Calculated properties

rhombohedral KInH in R-3m, No. 166 by r2SCAN → lattice constant a 5.121 Å, lattice constant c 20.88 Å
epsilon-InSe in P-6m2, No. 187, point defect Cr_{Se} (site 1 of 2), 1 in 16 by r2SCAN+rVV10 → lattice constant a 4.012 Å, lattice constant c 16.33 Å, mean distance from the doped site to its 3 nearest neighbours 2.834 Å, change in volume per atom -3.321 %
monoclinic Ge8SSe5Te2 in Pm, No. 6, point defect Ga_{Ge} (site 6 of 8), 1 in 16 by LDA → theoretical widest gap near the Fermi level 0.644 eV, theoretical gap between filled and empty levels 0.000 eV
Ca3Hf2TiIr3Ga3 in Imm2 by HSE06 → bulk modulus 133 GPa
orthorhombic Ta4Mo3Ir in Pmmm, No. 47, point defect Hf_{Ta} (next to 4 Ir and 4 Mo), 25% Hf by HSE06 (remark: doubtful: the average over energy may be far from the value at the Fermi level itself, and can even change the other way) → density of states within about 0.4 eV of the Fermi level 0.503 states/eV per atom
orthorhombic SrYCuS3 in Cmcm, No. 63, point defect P_{S} (5-fold site), 1 in 18 by r2SCAN → lattice constant a 3.935 Å, lattice constant b 13.02 Å, lattice constant c 10.28 Å, mean distance from the doped site to its nearest neighbour 2.269 Å, change in volume per atom 0.554 %
TiMo3STe7 in Pm, Br substituting for Te (site 1 of 7), 1 in 14 by r2SCAN+rVV10 → density of states within about 0.4 eV of the Fermi level 0.515 states/eV per atom
trigonal Hf2Sn2S3Se5 in P3m1, No. 156, point defect Bi_{Se} (site 3 of 5), 1 in 15 by HSE06+D3(BJ) (remark: doubtful) → net spin moment of the cell 0.000 μB, largest spin moment on one atom 0.000 μB
CaZnSi in P63/mmc by HSE12 → density of states within about 0.4 eV of the Fermi level 0.157 states/eV per atom
orthorhombic Ta5WMo6 in Immm, No. 71, point defect N_{i}^{0}, 24-atom cell, from the pure elements by N12 (remark: doubtful: it includes the strain energy of another functional's geometry) → formation energy -0.58 eV
orthorhombic Ti3InO in Cmcm, No. 63, point defect V_{O}^{0}, 30-atom cell by HSEsol → density of states within about 0.4 eV of the Fermi level 0.511 states/eV per atom
hexagonal ZrCuAl in P-6m2, No. 187, (11-20) facet, 4.2 Å film by r2SCAN → work function 4.19 eV
orthorhombic ZrNb2VN4 in Imm2, No. 44, (100) facet, 7.4 Å film by r2SCAN+SOC → density of states within about 0.2 eV of the Fermi level 0.545 states/eV per atom
triclinic Rb2I2Cl11F in P1, No. 1, close pair by PBE0 (remark: doubtful: it includes the strain energy of another functional's geometry) → interaction energy of the pair (negative for attraction) -0.040 eV
tetragonal Np2Se5 in P42/nmc, No. 137, (001) facet, 15.5 Å film by r2SCAN (remark: doubtful: it includes the strain energy of another functional's geometry) → surface energy 0.21 J/m²
trigonal Co5Ni3Ag2 in P3m1, No. 156 by TASK → density of states within about 0.4 eV of the Fermi level 0.781 states/eV per atom, spin polarisation near the Fermi level -68.89 %, largest spin moment on one atom 1.927 μB
CsKCl2F2 in I4mm, Ba substituting for Cs, 1 in 5 by PBEsol → substitution energy -3.36 eV
HfTiSe4 in Imma, (110) surface, 7.7 Å film by r2SCAN → surface energy 0.45 J/m²
cubic MgCd3Ta4Cu16 in P-43m, No. 215 by PBEsol → volume 13.5 Å³ per atom
Fe4Pt2Pd in I4mm by r2SCAN → net magnetic moment 1.72 μB per atom
NbRu2Fe in Fm-3m by PBEsol+DMFT → largest lasting moment of a d shell in the paramagnet 2.832 μB, largest instantaneous moment of a d shell 2.996 μB
MnAl2 in Fddd, (010) surface, 7.9 Å film by PBEsol → work function 4.77 eV
orthorhombic Si2GeSn in I212121, No. 24, point defect V_{Sn}^{0}, 32-atom cell, from the pure elements by PBEsol → formation energy 2.74 eV
monoclinic In3Se2S in C2/m, No. 12 by r2SCAN+D3(BJ) → lattice constant a 11.63 Å, lattice constant b 4.050 Å, lattice constant c 14.09 Å
orthorhombic Sr2Pt5Ag5 in Pmmm, No. 47, point defect Ni_{Pt} (next to 5 Ag and 3 Pt), 1 in 10 by r2SCAN → substitution energy 0.97 eV
rhombohedral AuAg4 in R-3m, No. 166, (10-11) facet, 9.9 Å film by r2SCAN → mean distance to the nearest neighbour 2.832 Å, distance between the film's outermost nuclei 9.149 Å, shortest distance between two atoms 2.807 Å
LaCuAlSi2 in I-4m2, neutral La-on-Al antisite, 25-atom cell, from the pure elements by PET-OMat-S (machine-learned potential) → formation energy 1.66 eV
trigonal Ba3Hf2MnO9 in P-3m1, No. 164, point defect Li_{i}^{0}, 30-atom cell, from the pure elements by HSE06 → formation energy -0.13 eV
tetragonal Pb2SSe in I41/amd, No. 141, (001) facet, 9.0 Å film by HSE06 → electron affinity 3.46 eV
CrBr2 in P42/mnm, (001) surface, 7.5 Å film by PBEsol+U → net magnetic moment 1.33 μB per atom
tetragonal KTlCl2 in P4/mmm, No. 123, point defect V_{Tl}^{0}, 32-atom cell, from the pure elements by SCAN+rVV10 (remark: doubtful: it includes the strain energy of another functional's geometry) → formation energy 2.43 eV
HfCr6P4 in P-6m2, As substituting for P (6-fold site), 1 in 12 by PBEsol (remark: doubtful) → density of states within about 0.4 eV of the Fermi level 0.887 states/eV per atom, spin polarisation near the Fermi level 5.19 %, net spin moment of the cell 1.486 μB, largest spin moment on one atom 1.075 μB